Simulation summary

Ba<sub>2</sub>HfO<sub>4</sub> (space group I4/mmm) / SevenNet-0 (machine-learned potential) / volume: 17 Å³/atom
CeRuAsO (space group P4/nmm) / DFT (r2SCAN) / volume: 17 Å³/atom
Au<sub>6</sub>InGe (space group Cmmm) / DFT (r2SCAN) / volume: 18 Å³/atom
Zn8S5Se2Te (space group P3m1), -1.5% biaxial strain in the (0001) plane / DFT (PBEsol) / volume: 21 Å³/atom
CdInSbS (space group R3m) / BLYP / volume: 33 Å³/atom
AlBPSb (space group Pm) / DFT (r2SCAN) / volume: 19 Å³/atom
UBiTe (space group P4/nmm), +2% biaxial strain in the (001) plane / PET-OMat-S (machine-learned potential) / volume: 31 Å³/atom
Mg5NiIn (space group P4/mmm), -1.5% biaxial strain in the (001) plane / DFT (PBEsol) / volume: 20 Å³/atom